TbZnPO (R-3m) was studied in r²SCAN, where its avg. Bader vol. (Tb) equals 15.0 Å^3, its avg. Bader vol. (Zn) equals 12.9 Å^3, its avg. Bader vol. (P) equals 24.0 Å^3 and its avg. Bader vol. (O) equals 14.2 Å^3. SrPd2AlSn (P4/nmm) was studied in r²SCAN, where its avg. Bader vol. (Sr) equals 19.0 Å^3, its avg. Bader vol. (Pd) equals 27.1 Å^3, its avg. Bader vol. (Al) equals 11.5 Å^3 and its avg. Bader vol. (Sn) equals 23.9 Å^3. TlI3 (thallium triiodide) (Pnma) was studied in r2SCAN+rVV10, where its avg. Bader vol. (Tl) equals 32.4 Å^3 and its avg. Bader vol. (I) equals 41.7 Å^3. YPtAuGa2 (P4/nmm) was studied in r²SCAN, where its avg. Bader vol. (Y) equals 16.2 Å^3, its avg. Bader vol. (Pt) equals 26.2 Å^3, its avg. Bader vol. (Au) equals 23.6 Å^3 and its avg. Bader vol. (Ga) equals 14.6 Å^3. Within r²SCAN, Y2Pd2In3 (C2/m) is found to have an avg. Bader vol. (Y) of 17.0 Å^3, an avg. Bader vol. (Pd) of 24.3 Å^3 and an avg. Bader vol. (In) of 24.2 Å^3. Within r2SCAN+rVV10, IF7 (iodine heptafluoride) (Aea2) is found to have an avg. Bader vol. (I) of 7.4 Å^3 and an avg. Bader vol. (F) of 14.6 Å^3. MnCo (Pmm2) was studied in r²SCAN, where its avg. Bader vol. (Mn) equals 11.9 Å^3 and its avg. Bader vol. (Co) equals 12.9 Å^3. Zr3Au4Ge4 (Pm) was studied in r²SCAN, where its avg. Bader vol. (Zr) equals 14.7 Å^3, its avg. Bader vol. (Au) equals 22.6 Å^3 and its avg. Bader vol. (Ge) equals 19.4 Å^3. Within r²SCAN, LaCuSb (P-6m2) is found to have an avg. Bader vol. (La) of 24.0 Å^3, an avg. Bader vol. (Cu) of 19.5 Å^3 and an avg. Bader vol. (Sb) of 31.2 Å^3. K2AsTe2 (Pnma) was studied in r2SCAN+rVV10, where its avg. Bader vol. (K) equals 23.2 Å^3, its avg. Bader vol. (As) equals 28.3 Å^3 and its avg. Bader vol. (Te) equals 53.6 Å^3. Within r²SCAN, YPt6Cu6 (Immm) is found to have an avg. Bader vol. (Y) of 13.6 Å^3, an avg. Bader vol. (Pt) of 18.3 Å^3 and an avg. Bader vol. (Cu) of 10.6 Å^3. Am3CmZr4O14 (R-3m) was studied in r²SCAN, where its avg. Bader vol. (Am) equals 17.6 Å^3, its average Bader volume of Cm equals 17.1 Å^3, its avg. Bader vol. (Zr) equals 10.1 Å^3 and its avg. Bader vol. (O) equals 13.8 Å^3.